1. a-HfO₂ (6.7 OH/nm²), reaction O-H* + Hf(MeCp)2Me(OMe) → O-Hf(MeCp)2Me* + MeOH (Hf(MeCp)2Me(OMe) = methoxo(methyl)bis(methylcyclopentadienyl)hafnium) at a full inhibitor layer of acetic acid (bound by AcOH + OH* → C2H3O2* + H2O; 6.7 per nm²), less one molecule per cell,, supercell area 1.19 nm², p_gas = 10 Pa: transition-state theory on r²SCAN+rVV10 (remark: not checked against measurements; a surface atom is drawn up, over an unknown barrier; an unconfirmed saddle; one patch of a glass that a learned potential made; other bonds change too; with estimated vibrations) log10 of the net rate per site in s⁻¹, ignoring competing reactions (150 °C) -12.4, log10 of the net rate per site in s⁻¹, ignoring competing reactions (250 °C) -10.8, log10 of the net rate per site in s⁻¹, ignoring competing reactions (350 °C) -9.7
2. electron-attachment-induced fragmentation of vapor-phase CHI₃ into CHI₂⁻ and neutral I: ωB97M-V//ωB97X-D3(BJ) (remark: not checked against measurements) thermochemical threshold energy at 0 K -0.05 eV
3. the reactant complex of the gas-phase oxidative addition PtCl2(CO)2 + H2O → PtH(OH)Cl2(CO)2, singlet: r²SCAN-D4//ωB97X-D3(BJ) (remark: not checked against measurements) enthalpy at 298 K relative to the separated reactants -20.1 kJ/mol
4. aqueous species CdCl₃(OH)(H₂O)²⁻, triangular bipyramid, multiplicity 1: ωB97M-V/SMD//B3LYP-D4 with 12 explicit outer waters total intrinsic atomic orbital charge on the outer waters -0.56 e
5. the reaction RhCp(CO)2* → RhCp(CO)* + CO* on Rh(211): optB88-vdW//rev-vdW-DF2 (remark: this method puts whole depositions too far uphill; a bond is so stretched that an adsorbate may be little more than its pieces) reaction energy (each species adsorbed separately) -0.32 eV
6. clean rutile SnO₂(110) surface, adsorbed product of the step MoO2Cl2 → MoO2Cl* + Cl*, surface coverage 0.78 nm⁻²: r²SCAN on r²SCAN+rVV10 geometries (remark: the product may have lower forms) shift of the vacuum level by the adsorbate (relative to the adsorbate-free surface) 0.22 eV
7. Zr₅Te₄ (space group I4/m), relaxed using the r2SCAN functional: HSE06 + Boltzmann transport with a constant mean free path (remark: the same calculation in r2SCAN missed its lab check) apparent carrier density from the size of the mean Hall coefficient at 295 K 4.75 ×10²² cm⁻³, Hall mobility at 295 K per nm of mean free path 0.525 cm²/(V s)
8. two-step (AB) thermal ALD of Mo on single-crystal Mo(110), A = MoO₂F₂, B = HCHO, doses: 10 Pa for 2 s then 100 Pa for 10 s, with 5 s purges: a mean-field microkinetic model on optB88-vdW//rev-vdW-DF2 (worse than guessing on published processes) (remark: this model missed its lab check; saturation is unsure, as dense layers rebuild the surface; no growth of Mo, with solid MoO2 favoured; that may be false, as this functional puts deposition too far uphill) net Mo growth per cycle (300 °C) 0.00 atoms/nm², net Mo growth per cycle (400 °C) 0.00 atoms/nm²
9. amorphous In-Ga-Zn oxide (In:Ga:Zn = 1:3:2), O atom (bonded to 1 In, 2 Ga and 1 Zn; 3.57 Å from the defect) at interstitial H (charge -1; as H on metal; nearest metals Zn at 1.6 Å, Ga at 2.2 Å, Zn at 2.7 Å, Ga at 2.9 Å and In at 3.0 Å): LAK on r²SCAN geometries (remark: such values missed their lab check; a learned potential made the glass; usually not the lowest form at this charge) quadrupole coupling C_Q of ¹⁷O -1.67 MHz
10. the aqueous equilibrium [Ni(NH3)(H2O)5]²⁺ ⇌ [Ni(NH3)(OH)(H2O)4]⁺ + H⁺: PBE0-D3(BJ)/SMD//B3LYP-D4 with no outer waters and a literature proton hydration energy (remark: the same calculation in ωB97M-V/SMD missed its lab check; the method's mean absolute error on like measurements is 4.1 log units) pKa at 25 °C 13.5
11. hydroxylated anatase TiO2(001), with 4.7 terminal OH per nm², surface O atom (bonded to Ti, and to Ti of the adsorbate; accepting an H bond from O; level with the adsorbate-free surface's top heavy atom) beside the adsorbed product of the step O-H* + Ti(NMe2)4 → O-Ti(NMe2)3* + HNMe2, coverage 0.78 per nm²: r²SCAN on r²SCAN+rVV10 geometries (remark: the real surface's full reconstruction is left out; the product may have lower forms) Bader charge of O (ground state) -1.17 e, Bader charge of O (with the core hole, counting its charge) -0.74 e
12. La4B2CI5 (space group C2/m), r2SCAN structure, axes b < c < a: GGA-PBEsol (remark: without dispersion, so weakly bound layers or chains may lie too far apart) mean Fermi velocity 4.85 ×10⁵ m/s
13. O-vacancy defect in an a-In-Ga-O film composition of In:Ga = 1:5 (atomic), EF − E_CBM = 0, Δμ = 0 with respect to ½O₂: HSE06 (relaxed in HSE06) (remark: a learned potential made the glass; not checked against measurements) standard deviation over samples of the lowest formation energy plus long-range migration barrier (charge +2) 0.19 eV
14. organosilicate glass (SiCOH) with one methyl group to three Si (modelled as Si30C10O55H30), one CO molecule, at one cell's bottleneck, centred 0.71 Å from the nearest atom of the undisturbed glass, closest contact C to H 2.41 Å: r²SCAN+rVV10 (remark: the glass is a bond-switching model; the gas only turns or shifts at the saddle; a lower path may be missing) length of the hop over the barrier 0.7 Å, largest net move of an atom of the glass in the hop over the barrier 0.8 Å, barrier of that single hop from its shallower side (at coarser settings) 0.08 eV, barrier of that single hop from its deeper side (at coarser settings) 0.09 eV
15. reaction [Cu(H₂O)₄]⁺ + C₃H₅NO₂S²⁻ ⇌ [Cu(C₃H₅NO₂S)(H₂O)]⁻ + 3 H₂O in aqueous solution, ligand, in any protonation state: L-cysteinate: r²SCAN-D4/SMD//B3LYP-D4 with 12 explicit outer waters (remark: the same calculation in ωB97M-V/SMD missed its lab check; the method's mean absolute error on like measurements is 1.9 log units) log10 of the binding constant at 25 °C 15.2
16. β-Si₃N₄ (space group P6₃/m), point defect Siᵢ, lowest-energy configuration for each charge state: HSE06 (remark: the supercell may bias an open shell's anisotropy; not checked against measurements) slope of the formation energy with tensile biaxial strain in the (001) plane (charge +1, Fermi level at the valence band top) -197 meV/%, slope of the formation energy with tensile strain under uniaxial stress along [100] (charge +1, Fermi level at the valence band top) -57 meV/%
17. the reaction NHNH* → 2 NH* on Ru(10-11): harmonic transition-state theory on RPBE//rev-vdW-DF2 log10 of the forward rate constant in s⁻¹ (200 °C) 7.5, log10 of the forward rate constant in s⁻¹ (300 °C) 8.5, log10 of the forward rate constant in s⁻¹ (400 °C) 9.3, log10 of the backward rate constant in s⁻¹ (300 °C, per site at unit coverages) -7.0, log10 of the reaction probability per collision from the gas (300 °C) 0.0
18. amorphous In-Ga-O with In:Ga = 3:1, O atom (neighbours In at 2.09 Å (which has 4 O), In at 2.10 Å (5 O), In at 2.27 Å (6 O), In at 2.52 Å (6 O); 2.82 Å from the defect) at an O vacancy (charge +1; the missing O was bonded to 4 In; nearest metals In at 2.0 Å, In at 2.3 Å, In at 2.6 Å, In at 3.4 Å and In at 3.9 Å): HSE06 on r²SCAN geometries (remark: not checked against measurements; a learned potential made the glass; it may ionize in a larger cell; this form is never the stable one in HSE06) isotropic ¹⁷O hyperfine coupling -53.8 MHz, principal ¹⁷O hyperfine value (smallest in size) -44.7 MHz, principal ¹⁷O hyperfine value (middle in size) -45.8 MHz, principal ¹⁷O hyperfine value (largest in size) -71.0 MHz
19. gaseous Y(SiH3)3⁺, doublet, rearranged, cation of: tris(silyl)yttrium: ωB97X-D3(BJ) zero-point energy 2.022 eV
20. 4H-SiC, point defect Si_C, 4H polytype, charge +1, spin 1/2, on the quasi-cubic site of C, about C1 symmetry, nucleus: Si with 3 C at 1.87 to 1.88 Å and 1 Si at 2.16 Å, 2.16 Å from the atom with the most spin: HSE06 (remark: the isotropic part lacks core polarization) isotropic ²⁹Si hyperfine coupling a 10.6 MHz, axial ²⁹Si hyperfine coupling b (A∥ = a + 2b) 0.52 MHz
21. gas-phase dissociative electron attachment e⁻ + Ru(MeCp)(dmpd) → Ru(dmpd) + MeCp⁻, dmpd: 2,4-dimethylpentadienyl: ωB97M-V//ωB97X-D3(BJ) (remark: not checked against measurements) thermochemical threshold energy at 0 K 3.73 eV
22. gaseous CBr2, name: dibromomethylene: binary-encounter-Bethe (BEB) theory on Hartree-Fock orbitals with an ωB97M-V threshold (remark: not checked against measurements) electron-impact ionization rate coefficient (Maxwellian electrons, kT = 2 eV) 2.9e-16 m³/s, electron-impact ionization rate coefficient (Maxwellian electrons, kT = 3 eV) 2.4e-15 m³/s, electron-impact ionization rate coefficient (Maxwellian electrons, kT = 5 eV) 1.5e-14 m³/s, electron-impact ionization rate coefficient (Maxwellian electrons, kT = 10 eV) 7.3e-14 m³/s
23. surface reaction RhF₆* + AlCl₂* ⟶ RhF₅* + AlCl₂F* on the Al/Rh-terminated RhAl(110) slab: rev-vdW-DF2 (remark: this method missed its lab check; only an estimate, as no saddle converged; the top lies below the separated reactants or products) activation barrier from the separately adsorbed reactants -1.29 eV
24. SiClF₃(ads) → SiF₃(ads) + Cl(ads) on Si-terminated TaSi₂(101̄2): r²SCAN+rVV10//rev-vdW-DF2 (remark: the same calculation in rev-vdW-DF2 missed its lab check) activation barrier from the adsorbed reactant 0.56 eV, energy of the transition state relative to the gas-phase reactant 0.25 eV
25. gas-phase reaction SiHCl3 + HF → SiHFCl2 + HCl: CCSD(T)//PBE0-D3(BJ) reaction enthalpy at 298 K -51.6 kJ/mol
26. MgAl2O4 spinel (space group Fd-3m), Ge on Mg's site: G₀W₀@r²SCAN + r²SCAN relaxation energies (remark: the host's gap may be too narrow; not converged with the cell's size; not checked against measurements) transition level above valence band (+2/0) 5.36 eV
27. HfO₂:Er (12.5 cat%) in the monoclinic P21/c phase with compensating V_O on 3.12% of sites, no applied stress, one SQS realization with cell contents Hf₂₈Er₄O₆₂: HSE06 mean static permittivity (at fixed strain) 16.7, lowest principal static permittivity (at fixed strain) 14.7, middle principal static permittivity (at fixed strain) 17.0, highest principal static permittivity (at fixed strain) 18.5
28. isolated Nb⁰–Pd⁰ atom pair, lowest-energy state found, with respect to the isolated atoms: scalar-relativistic MP2 (remark: not checked against measurements; less sure, as one determinant describes the pair poorly) interaction energy (0.6 Å apart) 1555.1 eV, interaction energy (1.1 Å apart) 116.4 eV, interaction energy (2 Å apart) -1.736 eV, interaction energy (2.2 Å apart) -2.430 eV
29. Ir(111), with a quarter layer of O in fcc hollows (2×2), Al atom (in AlCl2; bonded to 2 Cl, and to O and Ir of the surface) of reacted AlMeCl2 (split into AlCl2 (on Ir and O) and CH3 (on O)), coverage 0.98 per nm²: r²SCAN ΔSCF on r²SCAN+rVV10 geometries (remark: not checked against measurements; other products may be lower) core-level Al 2p3/2 binding-energy shift (relative to Al bonded to C and 2 Cl in gaseous AlMeCl2, after adding the adsorbate-free surface's work function) -2.55 eV, initial-state part of the Al 2p3/2 shift (relative to Al bonded to C and 2 Cl in gaseous AlMeCl2, after adding the adsorbate-free surface's work function) 0.20 eV, final-state (screening) part of the Al 2p3/2 shift (relative to Al bonded to C and 2 Cl in gaseous AlMeCl2, after adding the adsorbate-free surface's work function) -2.75 eV
30. Mo substituting for Te in free-standing monolayer 2H-MoTe₂: rev-vdW-DF2 (remark: not checked against measurements) formation energy when neutral (from bcc Mo and solid Te) 3.94 eV, formation energy when neutral (Mo-rich) 3.68 eV, formation energy when neutral (Te-rich) 4.47 eV
31. isolated H⁰–Ba⁰ atom pair, energy: CM frame, scattering: classical, potential: repulsive part, state: lowest found: scalar-relativistic PBE0 (remark: not checked against measurements) momentum-transfer cross section (at 100 eV) 1.41 Å², momentum-transfer cross section (at 300 eV) 0.629 Å², momentum-transfer cross section (at 1000 eV) 0.224 Å², momentum-transfer cross section (at 3000 eV) 0.0729 Å²
32. wz-GaN with a cation-site B concentration of 16.7%, +3% biaxially strained (0001) film, disorder represented by a single Ga₄₀B₈N₄₈ SQS, concerted polarization flip through the flat-layered hexagonal structure: r²SCAN+rVV10 (remark: not checked against measurements) switching barrier 364.8 meV per formula unit, energy of the reversed state relative to the start, with the dopants left in place 6.8 meV per formula unit